Calculations on the interstitial-substitutional C-S pair (S on the Mo site) in Mo (molybdenum) (space group Im-3m) (108-site supercell, 1.77 Å apart, sharing no host neighbours, C beside 5 Mo) with PBEsol on rescaled r²SCAN geometries (remark: not checked against measurements; the interaction reaches far, so further shells and periodic images may matter) yield a binding energy (positive for attraction) of 0.971 eV.
Calculations on the Al_Ru + N_i defect complex in Ru (ruthenium) (space group P6<sub>3</sub>/mmc) (96-site supercell, 3.36 Å apart, sharing 3 host neighbours, N beside 6 Ru) with RPBE on rescaled r²SCAN geometries (remark: not checked against measurements; the interaction reaches far, so further shells and periodic images may matter) yield a binding energy (positive for attraction) of 0.173 eV.
With PBEsol on rescaled r²SCAN geometries, we obtain for the Ta_Cu–Ta_Cu defect pair in Cu (copper) (space group Fm-3m) (108-site supercell, 2.68 Å apart, on lattice sites 2.53 Å apart, sharing 4 host neighbours) (remark: the same calculation in r2SCAN missed its lab check on indium's pairs in Cu and Ag; the interaction reaches far, so further shells and periodic images may matter) a binding energy (positive for attraction) of 0.173 eV.